Calculated properties

Q: What does HSE06 ΔSCF on r²SCAN+rVV10 geometries give for an O atom (in Cl3HfOZn; bonded to Zn and Hf) of the adsorbed product of the step Zn-O-H* + HfCl4 → Zn-O-HfCl3* + HCl (earlier: ZnMe2 binds at O-H and loses Me as CH4, then H2O replaces the grafted group's Me with OH, releasing CH4) on α-cristobalite SiO2(101) with 4.9 single silanols per nm² (coverage 0.61 per nm²) (remark: not checked against measurements; the product may have lower forms)?
A: The O 1s core-level shift with respect to O bound to 2 H atoms in gaseous H2O is -3.48 eV.